Simulation summary

| Compound | Space group | Functional | Bulk elastic modulus [GPa] |
|---|---|---|---|
| AgPd$_5$Sc$_6$ | Immm | r²SCAN | 116 |
| GaIn$_4$CoY | P4/mmm | r²SCAN | 79 |
| Ga$_2$Ni$_6$Tm$_3$ | Im$\bar{3}$m | r²SCAN | 118 |
| arsenopyrite-type FeAsTe | - | r²SCAN | 118 |
| BiLi$_5$O$_5$ | C2/m | r²SCAN | 89 |
| Pd$_2$Mg$_2$Sc | C2/m | r²SCAN | 89 |
| Al$_3$Sr$_3$Ge$_2$SbO$_{14}$ | P321 | r²SCAN | 109 |
| C$_{10}$H$_{13}$NaO$_9$ | P$\bar{1}$ | r2SCAN+rVV10 | 17 |